Calculations on PtNiAl2 [P21, No. 4] ((010)-plane biaxial strain: -1.6%) with SCAN yield a near-Fermi-level density of states (DOS, window half-width ≈ 0.2 eV) of 0.187 states/eV per atom, a strain energy of 7.868 meV atom⁻¹ and an average in-plane stress (tensile positive) of -6.146 GPa. With GGA-PBE, we obtain for C54 titanium disilicide ((001)-plane biaxial strain: +3.6%) a near-Fermi-level density of states (DOS, window half-width ≈ 0.2 eV) of 0.358 states/eV per atom, a strain energy of 33.00 meV atom⁻¹ and an average in-plane stress (tensile positive) of 9.381 GPa.